DFT results

Crystal, Case, Method, Remark, "Franck–Condon energy EFC in final charge state -3, from the ground-state geometry of initial charge state -2 [eV]"
monoclinic HfO2, "O self-interstitial complexed with H in an interstitial position, total spin moment of 1 μB in the -2 charge state and 0 μB in the -3 charge state, with a metastable structure in the -3 charge state", r2SCAN meta-GGA, one charge is never the lowest (negative U); the pair isn't bound at some charges; from an extrapolated curve; such values missed their lab check, 3.80